DFT results

| formula | system | theory | remark | EB(Zr 3d5/2) (adsorbate-free surface E_vac = 0, calibrated to one experimental line) [eV] |
|---|---|---|---|---|
| (-111)-oriented monoclinic ZrO2 after surface hydroxylation (4.5 × 10¹⁴ OH/cm² in bridging sites) | surface Zr atom (bonded to 6 O, and to O of the adsorbate; 1.3 Å below the adsorbate-free surface's top heavy atom) beside reacted H2O2 (split into HO2 (on Zr) and H (on O)), at a coverage of 0.75/nm² | HSE06 ΔSCF on r2SCAN+rVV10 geometries | its lab check passed, but had no case like this; its calibration, in a metal, may not carry over; other products may be lower; less sure for a transition metal in a compound | 186.62 |